Computed values

When GaCoLuO4 (Cm) (under 12 GPa pressure) is calculated with GGA-PBEsol, the net magnetic moment μ is 0.0 μB per atom.